First-principles data

Compound & Symmetry & Functional & Mean atomic volume [Å³/atom] \\
\hline
tetragonal Ta-W compound TaW6 & I4/mmm & PET-MAD-S 1.6 (machine-learned potential) & 16.2 \\